Simulation summary

compound, space group, functional, result
BaCaZnAs₂, Cmc2₁, r²SCAN+rVV10 shifted to the HSE06 gap, refractive index for 589 nm light polarised parallel to the a-axis 3.77; refractive index along the b axis at 589 nm 3.81; refractive index at 589 nm for light polarized along c 3.49
Na₂PuF₆, Immm, HSE06, computed band-gap energy 3.6 eV
ScCo2Al, Fm-3m, r²SCAN, net spin moment 0.0 Bohr magnetons per atom
HfNb₂Be₉, R-3m, r²SCAN, minimum Be–Be interatomic distance 2.19 Å; Nb–Be nearest-neighbor distance 2.63 Å; Hf–Be nearest-neighbor distance 2.65 Å
In₈Sn₃, C2/m, r²SCAN, "hyperbolic bandwidth 0.00 eV; mean ε2 over 800–2500 nm (interband only, no Drude term) 52"
RbCaCrCl₆, P-31c, r²SCAN+U+rVV10, on-site magnetic moment m_Cr 2.75 Bohr magnetons
MgZn₄(Se₂O₄)(Se₂O₅)₂(SeO₃)₂, P1, r²SCAN, Bader partial charge averaged over Mg sites 1.76 e; Bader partial charge averaged over Zn sites 1.42 e; Bader partial charge averaged over Se sites 1.95 e; Bader partial charge averaged over O sites -1.15 e
Sr₂Pt₄SnAs₃, P-4m2, r²SCAN, electronic density of states N(EF) with SO coupling 0.56 per eV per atom
YWO4Br, P-1, r²SCAN, W–O nearest-neighbor distance 1.76 Å; Y–O nearest-neighbor distance 2.24 Å; Y–Br nearest-neighbor distance 2.90 Å
Mg₄AuZn, I422, r²SCAN, "mean ε2 over 800–2500 nm (interband only, no Drude term) 66"
Tl₃Sb₂AsTe₆, C2/m, HSE06, computed band-gap energy 0.4 eV
BaRh₂Al₅, Immm, r²SCAN, Ba 5d PDOS at EF (states/eV/Ba atom) 0.43; Rh 4d PDOS at EF (states/eV/Rh atom) 0.39; Al 3p PDOS at EF (states/eV/Al atom) 0.36
Y2MgRh5B2, P4/mbm, r²SCAN, real relative permittivity (n² − k²) at 633 nm 0.67; imaginary part of the dielectric constant at a wavelength of 633 nm 20
RbNaAgSb, P2₁/m, r²SCAN+rVV10, number of electrons in occupied 4p states per Rb atom 6.0; Rb 4p-band center vs. VBM (occupied states) -12.13 eV; number of electrons in occupied 4d states per Ag atom 9.9; Ag 4d-band center vs. VBM (occupied states) -4.35 eV; number of electrons in occupied 5s states per Sb atom 1.7; Sb 5s-band center vs. VBM (occupied states) -8.49 eV
Ba2Cu2Cm2Ti2O11, P4/mmm, r²SCAN+U, atomic volume 13 Å3/atom
C5H4CdN10, P-1, r²SCAN+rVV10, effective mass of electrons 18.00 m_e
CuIBr₃, P-1, r²SCAN+rVV10 shifted to the HSE06 gap, principal refractive index at 589 nm (28° from a) 2.91; refractive index at 589 nm for light polarized at 41° to b 1.39; index of refraction at 589 nm almost perpendicular to the ab-plane 1.86
quadruple perovskite CeCu₃Fe₄O₁₂, -, r²SCAN+U, logarithmic volume derivative of the magnetic moment 0.17; bulk modulus under hydrostatic loading 211 GPa
C₁₉H₁₃ClO₂, P2₁, r²SCAN+rVV10, Bader partial charge averaged over C sites 0.08 e; Bader partial charge averaged over H sites 0.08 e; Bader partial charge averaged over O sites -1.07 e; Bader partial charge averaged over Cl sites -0.27 e
Sr₃As₄, Fdd2, r²SCAN+rVV10 shifted to the HSE06 gap, refractive index extrapolated to infinite wavelength 3.16; ε∞ 9.98; index of refraction at 589 nm 3.73; static electronic birefringence 0.520; 589 nm birefringence 1.544; energy at which direct absorption first reaches 1 per micrometre 1.44 eV
NaCaScCl₆, P-31c, r²SCAN+rVV10, effective mass of electrons 11.00 m_e
CaZnGe, P6₃/mmc, r²SCAN, real relative permittivity (n² − k²) at 633 nm 18; imaginary part of the dielectric constant at a wavelength of 633 nm 25
C₇H₁₂AlBCl₆N₂, P2₁, r²SCAN+rVV10, abs(CQ) for B 2.68 MHz; highest NQR transition frequency for B 1.42 MHz
Eu₂Fe(BO₃)₂, C2/m, r²SCAN+U, saturation magnetic polarisation Js 0.92 T